DFT results

Q: What does vdW-DF3-opt2 give for the (100) facet of NbCu2 (I4/mmm, no. 139) (5.4-Å-thick slab) (remark: doubtful: it includes the strain energy of another functional's geometry)?
A: The surface energy γ is 2.42 J m⁻².

Q: What does WC give for the (110) facet of Au2AgZn (P4/mmm, no. 123) (6.3-Å-thick slab) (remark: doubtful: it includes the strain energy of another functional's geometry)?
A: The surface energy γ is 1.32 J m⁻².

Q: What does HSE06 give for the (010) surface of Pb5STe4 (C2/m) (6.7 Å film)?
A: The surface energy γ is 0.44 J m⁻².

Task: estimate the rev-vdW-DF2 result for the (100) facet of V3PtN (C2/m, no. 12) (17.6-Å-thick slab) (remark: doubtful: it includes the strain energy of another functional's geometry).
Answer: surface energy γ 2.82 J m⁻²

Q: What does HSE06 give for the (11-20) facet of Mg2Cd2Se3Te (R3m, no. 160) (8.7-Å-thick slab)?
A: The surface energy γ is 0.33 J m⁻².

Task: estimate the r2SCAN+D3(BJ)-ATM result for the (010) facet of In3Ga2P2As3 (Cm, no. 8) (8.2-Å-thick slab).
Answer: surface energy γ 0.74 J m⁻²

Task: estimate the MACE-MPA-0 (machine-learned potential) result for the (101) surface of MgGa2Te4 (I-42m) (5.4 Å film).
Answer: surface energy γ 0.25 J m⁻²

Q: What does r2SCAN+rVV10 give for the (11-20) facet of MgY2GeO6 (R-3, no. 148) (8.1-Å-thick slab)?
A: The surface energy γ is 1.50 J m⁻².

Task: estimate the MS-B86bl result for the (11-20) facet of LaNi2Ga (R-3m, no. 166) (12.4-Å-thick slab) (remark: doubtful: it includes the strain energy of another functional's geometry).
Answer: surface energy γ 1.32 J m⁻²

Task: estimate the optB88-vdW result for the (101) facet of Ir2AuSi2 (I4/mmm, no. 139) (10.4-Å-thick slab) (remark: doubtful: it includes the strain energy of another functional's geometry).
Answer: surface energy γ 2.22 J m⁻²

Task: estimate the PBEsol result for the (100) facet of Ba2InTe4 (P21/m, no. 11) (7.8-Å-thick slab).
Answer: surface energy γ 0.37 J m⁻²

Q: What does PET-OMat-S (machine-learned potential) give for the (001) facet of Ni8Al (I4/mmm, no. 139) (5.2-Å-thick slab)?
A: The surface energy γ is 2.40 J m⁻².

Q: What does r2SCAN give for the (101) facet of Sc2NiAl4Si2 (I4/mmm, no. 139) (7.8-Å-thick slab)?
A: The surface energy γ is 1.47 J m⁻².

Task: estimate the PBEsol result for the (110) facet of Ti2W (I4/mmm, no. 139) (11.3-Å-thick slab).
Answer: surface energy γ 2.31 J m⁻²

Task: estimate the HSEsol result for the (10-11) facet of Co2Cu2Al (R-3m, no. 166) (8.8-Å-thick slab) (remark: doubtful: it includes the strain energy of another functional's geometry).
Answer: surface energy γ -0.34 J m⁻²

Task: estimate the HSE06 result for the (10-10) facet of ZrNi2Si (P63/mmc, no. 194) (10.2-Å-thick slab) (remark: doubtful: it includes the strain energy of another functional's geometry).
Answer: surface energy γ 2.67 J m⁻²

Task: estimate the HISS result for the (110) facet of Rb4Hg2O (C2/m, no. 12) (12.3-Å-thick slab) (remark: doubtful: it includes the strain energy of another functional's geometry).
Answer: surface energy γ 0.12 J m⁻²

Q: What does PBEsol give for the (010) facet of Ag4CuIn (Amm2, no. 38) (7.4-Å-thick slab)?
A: The surface energy γ is 1.00 J m⁻².

Q: What does vdW-DF2 give for the (100) surface of NdRu2Ge2 (I4/mmm) (6.3 Å film) (remark: doubtful: it includes the strain energy of another functional's geometry)?
A: The surface energy γ is 1.40 J m⁻².

Task: estimate the HSE06 result for the (101) facet of Mg4AlSn (P4/mmm, no. 123) (11.6-Å-thick slab) (remark: doubtful: it includes the strain energy of another functional's geometry).
Answer: surface energy γ 0.56 J m⁻²

Q: What does PBEsol give for the (100) facet of Cu2GeSeTe2 (Imm2, no. 44) (6.4-Å-thick slab)?
A: The surface energy γ is 0.42 J m⁻².

Task: estimate the r2SCAN result for the (010) facet of AgCuAl (P21/m, no. 11) (11.0-Å-thick slab).
Answer: surface energy γ 1.05 J m⁻²

Q: What does PBEsol give for the (110) facet of SrCd2 (Imma, no. 74) (6.4-Å-thick slab)?
A: The surface energy γ is 0.78 J m⁻².

Q: What does LDA give for the (010) facet of Fe5As (Cmmm, no. 65) (17.8-Å-thick slab) (remark: doubtful: it includes the strain energy of another functional's geometry)?
A: The surface energy γ is 3.57 J m⁻².

Task: estimate the r2SCAN result for the (001) facet of WPt8 (I4/mmm, no. 139) (3.9-Å-thick slab).
Answer: surface energy γ 2.14 J m⁻²

Task: estimate the SOGGA result for the (110) surface of TiNb (P4/mmm) (9.7 Å film).
Answer: surface energy γ 2.30 J m⁻²

Q: What does HISS give for the (100) facet of Ru2Ni3Al5 (Cmmm, no. 65) (6.1-Å-thick slab) (remark: doubtful: it includes the strain energy of another functional's geometry)?
A: The surface energy γ is 2.34 J m⁻².

Q: What does SevenNet-l3i5 (machine-learned potential) give for the (010) surface of Sr4Ca3Zn2 (C2/m) (4.2 Å film)?
A: The surface energy γ is 0.27 J m⁻².

Task: estimate the r2SCAN result for the (100) facet of Mg4NiO5 (C2/m, no. 12) (8.6-Å-thick slab).
Answer: surface energy γ 3.43 J m⁻²

Task: estimate the optB88-vdW result for the (001) facet of TiVGe (I4/mmm, no. 139) (13.8-Å-thick slab) (remark: doubtful: it includes the strain energy of another functional's geometry).
Answer: surface energy γ 1.79 J m⁻²

Q: What does PET-OMAD-S (machine-learned potential) give for the (100) facet of Mg2HfGa5 (I4/mmm, no. 139) (6.0-Å-thick slab)?
A: The surface energy γ is 0.95 J m⁻².

Q: What does LDA give for the (100) facet of KHI2 (I4/mcm, no. 140) (3.9-Å-thick slab)?
A: The surface energy γ is 0.24 J m⁻².